First-principles data

- TaAsO5, (100) film, about 10 Å thick (on the ordered crystal's own axes), with Se for the outermost O: sX-LDA CBM depth below vacuum 4.86 eV
- ordered In0.5Ga0.5As(010) in Pmc21, 7.2 Å film: MGGAC CBM depth below vacuum 3.78 eV